DFT results

| Crystal | Symmetry | System | Theory | Result |
|---|---|---|---|---|
| tetragonal LiNiO2 | P4/mmm, No. 123 | +1.5% (110) biaxial strain, out-of-plane dimension fixed | SevenNet-0 (machine-learned potential) | energy relative to the unstrained cell 4.339 meV/atom; mean in-plane stress, positive in tension 5.425 GPa |
| rhombohedral Sc6InN7 | R-3m, No. 166 | (0001) in-plane biaxial strain of +3% | PET-MAD-S 1.6 (machine-learned potential) | energy relative to the unstrained cell 28.12 meV/atom; mean in-plane stress, positive in tension 12.42 GPa |
| monoclinic HfW2TiSi4 | Pm, No. 6 | (001) in-plane biaxial strain of -0.5% | SevenNet-0 (machine-learned potential) | energy relative to the unstrained cell 0.267 meV/atom; mean in-plane stress, positive in tension -0.555 GPa |
| tetragonal W3MoO12 | I4mm, No. 107 | uniaxial [001] strain of +1.6%, laterally clamped | r2SCAN | energy relative to the unstrained cell 1.323 meV/atom; uniaxial stress, positive in tension 2.200 GPa |